First-principles data

[r2SCAN shifted to the HSE06 gap] RbCaF3 [Pm-3m]: direct-transition absorption onset at α = 10 × 10⁴ cm⁻¹ = 9.71 eV, coefficient of direct absorption for 589 nm light = 0.00 per μm, theoretical maximum power conversion efficiency of a 0.5 μm thick solar cell from direct absorption = 0.0 %
[r2SCAN meta-GGA] Ba3SrMg4 [P4/mmm]: minimum strontium–magnesium bond distance d_min = 3.64 Å, minimum barium–magnesium bond distance d_min = 3.78 Å
[r2SCAN meta-GGA] La2MgPtO6 [R-3]: electron effective mass for density of states calculations = 3.7 m0, N_c at 300 K = 1.8e+20 cm⁻³, spacing of the two lowest CBs = 0.54 eV, hole effective mass = 2.3 m0, density of states effective mass of holes = 4.7 m0, 300 K effective density of valence-band states N_V = 2.6e+20 cm⁻³
[r2SCAN meta-GGA] Ba3ZnRuIrO9 [P-3m1]: minimum ruthenium–oxygen bond distance d_min = 1.90 Å, minimum iridium–oxygen bond distance d_min = 1.93 Å, minimum zinc–oxygen bond distance d_min = 2.08 Å, minimum barium–oxygen bond distance d_min = 2.89 Å